Computed values

We ran DFT (PBEsol) on GaN (wurtzite), In content 16.7% of cation sites ((0001) film, -1% biaxial strain, one Ga₄₀In₈N₄₈ SQS, single-domain) (remark: not checked against measurements) and found that its elastic modulus C11 is 328 GPa, its elastic modulus C12 is 137 GPa, its elastic modulus C13 is 98 GPa, its elastic modulus C33 is 364 GPa and its elastic modulus C44 is 80 GPa. We ran ωB97M-V//ωB97X-D3(BJ) on the unimolecular decomposition of InHCl₂(g) to InHCl(g) and Cl(g) (remark: not checked against measurements) and found that its 0 K bond dissociation energy is 3.95 eV. When one Li atom on free-standing pristine monolayer 1H-WSe2 (where it lands, in a periodic sheet of 81 atoms) is calculated with HSE06+rVV10 on r2SCAN+rVV10 geometries (remark: the spin state depends on the k-mesh), the ε_HOMO relative to E_vac on the atom's side is -3.40 eV and the bottom empty electronic level, measured from the vacuum level on the side where the atom sits is -3.12 eV. When the reaction C-H* + RuO4 → C-(RuO4·H)* on methylated amorphous SiO2 (a model of SiOCH), with 2.8 Si-CH3 and 1.4 OH per nm² (1.45 nm² cell) is calculated with ωB97M-V//r2SCAN+rVV10 (remark: r2SCAN+rVV10 missed its lab check on barriers; its electronic state is in doubt; one patch of a glass that a learned potential made; the slab may have a lower form), the transition-state level, with the zero of energy at the separated reactants is 0.79 eV. We ran DFT-LDA on B4-type AlN with 8.33% of its cation sites occupied by Y, columnar dopant ordering along the c axis (fully relaxed Al₄₄Y₄N₄₈ supercell, single-domain) (remark: the same calculation in r2SCAN+rVV10 missed its lab check) and found that its piezoelectric strain coefficient d33 is 7.0 pm/V, its piezoelectric strain coefficient d31 is -3.0 pm/V, its piezoelectric strain coefficient d15 is -4.1 pm/V and its substrate-clamped piezoelectric response d33,f along c is 4.96 pm/V. We ran RPBE on rescaled r2SCAN geometries on one O atom captured by the Si monovacancy in hexagonal Ti₅Si₃ (pentatitanium trisilicide) (P6₃/mcm) (O at a site neighboring 3 Ti) (remark: not checked against measurements; a site further from the vacancy may bind it more) and found that its E_b of interstitial O to the vacancy (no ZPE, E_b > 0 for attraction) is -0.60 eV and its zero-point-corrected vacancy binding energy E_bind of interstitial O (ZPE from r2SCAN, positive when binding is favorable) is -0.59 eV. When gaseous MoF5(OH) (name: pentafluoro(hydroxo)molybdenum) is calculated with CCSD(T)//ωB97X-D3(BJ) (remark: not checked against measurements; a large triples correction), the electron affinity (vertical) is 3.11 eV and the negative-ion vertical detachment energy is 4.28 eV. We ran r2SCAN meta-GGA on vanadium substituting for Sn in rutile tin(IV) oxide (P4₂/mnm) (charge +1, atom: O with 1 V at 1.88 Å and 2 Sn at 2.14 to 2.15 Å, 1.9 Å from the defect) and found that its QTAIM atomic charge of O in the ground state is -1.15 e and its change in O Bader charge relative to the perfect crystal is 0.14 e.